Simulation summary

With G0W0@ωB97X-D3(BJ)//ωB97X-D3(BJ), we obtain for gaseous Mo(CO)5(py) (name: pentacarbonyl(pyridine)molybdenum) (remark: not checked against measurements) a binding energy of occupied level 1, counted from the highest, with levels of like energy grouped of 7.3 eV, a binding energy of occupied level 2, counted from the highest, with levels of like energy grouped of 7.7 eV, a binding energy of occupied level 3, counted from the highest, with levels of like energy grouped of 10.5 eV, a binding energy of occupied level 4, counted from the highest, with levels of like energy grouped of 11.4 eV, a binding energy of occupied level 5, counted from the highest, with levels of like energy grouped of 11.7 eV and a binding energy of occupied level 6, counted from the highest, with levels of like energy grouped of 13.2 eV. With G0W0@ωB97X-D3(BJ)//ωB97X-D3(BJ), we obtain for gaseous As(tBu)Cl2 (name: (tert-butyl)dichloroarsine) a binding energy of occupied level 1, counted from the highest, with levels of like energy grouped of 9.5 eV, a binding energy of occupied level 2, counted from the highest, with levels of like energy grouped of 11.3 eV, a binding energy of occupied level 3, counted from the highest, with levels of like energy grouped of 11.6 eV, a binding energy of occupied level 4, counted from the highest, with levels of like energy grouped of 12.3 eV, a binding energy of occupied level 5, counted from the highest, with levels of like energy grouped of 12.4 eV and a binding energy of occupied level 6, counted from the highest, with levels of like energy grouped of 12.4 eV. Calculations on gaseous Sb(vinyl) (name: vinylantimony) with G0W0@ωB97X-D3(BJ)//ωB97X-D3(BJ) (remark: not checked against measurements) yield a binding energy of occupied level 1, counted from the highest, with levels of like energy grouped of 8.0 eV, a binding energy of occupied level 2, counted from the highest, with levels of like energy grouped of 8.4 eV, a binding energy of occupied level 3, counted from the highest, with levels of like energy grouped of 10.1 eV, a binding energy of occupied level 4, counted from the highest, with levels of like energy grouped of 10.5 eV, a binding energy of occupied level 5, counted from the highest, with levels of like energy grouped of 10.9 eV and a binding energy of occupied level 6, counted from the highest, with levels of like energy grouped of 13.8 eV. With G0W0@ωB97X-D3(BJ)//ωB97X-D3(BJ), we obtain for gaseous SeCl(OtBu) (name: (tert-butoxo)chloroselenium) a binding energy of occupied level 1, counted from the highest, with levels of like energy grouped of 8.8 eV, a binding energy of occupied level 2, counted from the highest, with levels of like energy grouped of 10.8 eV, a binding energy of occupied level 3, counted from the highest, with levels of like energy grouped of 11.3 eV, a binding energy of occupied level 4, counted from the highest, with levels of like energy grouped of 12.0 eV, a binding energy of occupied level 5, counted from the highest, with levels of like energy grouped of 12.4 eV and a binding energy of occupied level 6, counted from the highest, with levels of like energy grouped of 12.7 eV.